Calculated properties

Calculations on C_3≡C• near the diamond(111) interface with SiO₂ (0.9 Å into the diamond from interface 1, Fermi level at the VBM of diamond, against H2 molecules) with r2SCAN meta-GGA (remark: one site in one model; not checked against measurements) yield a defect formation energy from the H-passivated site, charge state +1 of 2.54 eV, a defect formation energy from the H-passivated site, charge state 0 of 2.14 eV and a defect formation energy from the H-passivated site, charge state -1 of 4.79 eV.